Simulation summary

a hydrogen-like model (on r2SCAN+rVV10's band mass) predicts that interstitial F in rhombohedral GaHgSbTe (space group R3m) (remark: a hydrogen-like estimate) has a defect's donor level by HSE06, below the conduction-band bottom of 0.00 eV and a defect's deepest level by HSE06, from the nearer band edge of 0.00 eV.

the study of a defect in HSE06 (with r2SCAN+rVV10's lattice and size correction) predicts that a Sn vacancy in monoclinic Ag₂SSnTe₃Zn (space group Cm) has a defect's donor level by HSE06, below the conduction-band bottom of 0.44 eV, a defect's acceptor level by HSE06, above the valence-band top of 0.51 eV and a defect's deepest level by HSE06, from the nearer band edge of 0.12 eV.

the study of a defect in HSE06 (with r2SCAN's lattice and size correction) predicts that F on Se's site in Cd2ZnTe2Se (space group Cmc21) has a defect's donor level by HSE06, below the conduction-band bottom of 0.17 eV, a defect's acceptor level by HSE06, above the valence-band top of 1.53 eV and a defect's deepest level by HSE06, from the nearer band edge of 0.17 eV.

the study of a defect in HSE06 (with r2SCAN+rVV10's lattice and size correction) predicts that interstitial Cu in PdSeO3 (space group C2/m) has a defect's donor level by HSE06, below the conduction-band bottom of 0.66 eV and a defect's deepest level by HSE06, from the nearer band edge of 0.66 eV.

the study of a defect in HSE06 (with r2SCAN's lattice and size correction) gives a Zn dopant on a Ga site in beta-Ga₂Se₃ a defect's donor level by HSE06, below the conduction-band bottom of 1.99 eV, a defect's acceptor level by HSE06, above the valence-band top of 0.37 eV and a defect's deepest level by HSE06, from the nearer band edge of 0.37 eV.

the study of a defect in HSE06 (with r2SCAN's lattice and size correction) predicts that a W dopant on a vanadium site in monoclinic Ba₃O₁₃V₄ (space group C2/c) has a defect's donor level by HSE06, below the conduction-band bottom of 1.42 eV and a defect's deepest level by HSE06, from the nearer band edge of 1.42 eV.

a hydrogen-like model (on r2SCAN's band mass) gives interstitial H in bixbyite In2O3 (space group Ia-3) (remark: a hydrogen-like estimate) a defect's donor level by HSE06, below the conduction-band bottom of 0.03 eV and a defect's deepest level by HSE06, from the nearer band edge of 0.03 eV.

the study of a defect in HSE06 (with r2SCAN+rVV10's lattice and size correction) predicts that S on Ge's site in Ge3F8 (space group P21/c) has a defect's donor level by HSE06, below the conduction-band bottom of 3.77 eV, a defect's acceptor level by HSE06, above the valence-band top of 2.16 eV and a defect's deepest level by HSE06, from the nearer band edge of 2.24 eV.

the study of a defect in HSE06 (with r2SCAN's lattice and size correction) predicts that interstitial H in orthorhombic GeSe₂ (space group Fdd2) has a defect's donor level by HSE06, below the conduction-band bottom of 0.84 eV, a defect's acceptor level by HSE06, above the valence-band top of 1.71 eV, a defect's deepest level by HSE06, from the nearer band edge of 0.84 eV and a formation energy of interstitial H⁺ at the valence-band top, from H2 gas, by HSE06 of 0.00 eV.

a hydrogen-like model (on r2SCAN's band mass) predicts that interstitial H in tetragonal AsCuIn₂S₂ (space group I4̄m2) (remark: a hydrogen-like estimate) has a defect's donor level by HSE06, below the conduction-band bottom of 0.01 eV and a defect's deepest level by HSE06, from the nearer band edge of 0.01 eV.

a hydrogen-like model (on r2SCAN+rVV10's band mass) predicts that La on Sr's site in SrBi2O4 (space group C2/m) (remark: a hydrogen-like estimate) has a defect's donor level by HSE06, below the conduction-band bottom of 0.03 eV and a defect's deepest level by HSE06, from the nearer band edge of 0.03 eV.

a hydrogen-like model (on r2SCAN's band mass) predicts that a S dopant on a N site in monoclinic N₆Sc₅Y (space group C2/m) (remark: a hydrogen-like estimate) has a defect's donor level by HSE06, below the conduction-band bottom of 0.00 eV and a defect's deepest level by HSE06, from the nearer band edge of 0.00 eV.